First-principles data

r²SCAN+rVV10 with HSE06 band edges run on F-43m GaSb(110) on R-3 ScCl3(0001) finished: VBM of GaSb relative to ScCl3 = 4.23 eV, CBM of GaSb relative to ScCl3 = -0.307 eV
r²SCAN+rVV10 with HSE06 band edges run on Fm-3m Na2O(110)/P4mm BaTiO3(110), fit 4 finished: VBM of Na2O relative to BaTiO3 = 1.09 eV, CBM of Na2O relative to BaTiO3 = 1.40 eV
r²SCAN+rVV10 with HSE06 band edges run on P-4m2 InGaP2(100) [zincblende (110)]/P-3m1 Mg3Sb2(0001) finished: VBM of InGaP2 relative to Mg3Sb2 = -0.480 eV, CBM of InGaP2 relative to Mg3Sb2 = 0.782 eV
r²SCAN+rVV10 with HSE06 band edges run on Immm CsS(011)/C2/m As2Te3(201) finished: VBM of CsS relative to As2Te3 = 0.298 eV, CBM of CsS relative to As2Te3 = 2.34 eV